Pca21 Hf0.5Zr0.5O2(001) capacitor with SrO-terminated SrVO3(001) electrodes under short-circuit boundary conditions, 8 cation planes thick, ordered alloy, cubic perovskite SrVO3 strained to fit the film, abrupt single-domain model, polarization counted from cubic fluorite by r2SCAN+rVV10 (remark: not checked against measurements; the electrode is strained by up to 6.8%) → Pz(mid-film structure) − Pz(cubic fluorite) at zero field 61.8 μC cm⁻², perpendicular strain ε⊥ at the centre of the film, measured from bulk with the same in-plane lattice -0.5 %
a-Al2O3 with an OH site density of 7.2 sites/nm², MoOCl4 adsorbed on a full inhibitor layer of aniline (bound by aniline + OH* → C6H6N* + H2O; 4.5 per nm²), 1.11 nm² cell, gas at 10 Pa by transition-state theory on optB88-vdW//r2SCAN+rVV10 (remark: not checked against measurements; one patch of a glass that a learned potential made; the adsorbed precursor is ionized, so this holds only at about one per cell; the slab has a lower form; with estimated vibrations) → lg θeq for molecular adsorption at 400 °C, with no reactions considered -6.6
(011) twinning interface in monoclinic HfO2 by HSE06 hybrid DFT (remark: not checked against measurements; may depend on the cell's size) → GB energy 0.755 J m-2
single Zr adatom on a free-standing pristine 1H-MoSe2 monolayer by rev-vdW-DF2 on r2SCAN+rVV10 geometries (remark: the same calculation in r2SCAN+rVV10 missed its lab check) → energy of the transition state for crossing the sheet, with the free atom as zero -2.35 eV
monoclinic (P21/c) ZrO2 with S on 3.12% of the anion sites, stress-free, Zr32O62S2 cell by r2SCAN meta-GGA → mean static dielectric constant at fixed strain 21.6, lowest principal low-frequency permittivity at constant strain, electronic plus ionic 17.7, median principal value of the static relative permittivity tensor, constant strain 22.7, maximum principal static dielectric constant, strain-clamped 24.5
gas-phase ion-pair formation e⁻ + TiCp(OH)2 → TiCp(OH)⁺ + OH⁻ + e⁻ by ωB97M-V//ωB97X-D3(BJ) (remark: not checked against measurements) → 0 K thermochemical threshold energy 9.18 eV
intermetallic CaPdSn2 (Cmcm), r2SCAN structure, axes a < c < b by LAK + Boltzmann transport with a constant mean free path (remark: not checked against measurements) → three-axis-averaged transverse orbital Δρ/ρ(0) at Bℓ = 100 T nm (ℓ the mean free path) 1.8 %, three-axis-averaged transverse orbital Δρ/ρ(0) at Bℓ = 1000 T nm (ℓ the mean free path) 37 %, longitudinal orbital magnetoresistance Δρ/ρ at Bℓ = 100 T nm, averaged over three axes 0.63 %, longitudinal orbital magnetoresistance Δρ/ρ at Bℓ = 1000 T nm, averaged over three axes 14 %
aqueous conversion of [CeF(OH)(H2O)6]²⁺ (square antiprismatic, singlet) to [CeF(OH)(H2O)5]²⁺ (capped trigonal prismatic, singlet), balanced by liquid water by PBE0-D3(BJ)/SMD//B3LYP-D4 with no outer waters (remark: not checked against measurements) → standard-state Gibbs free energy change (25 °C) -4.4 kJ mol⁻¹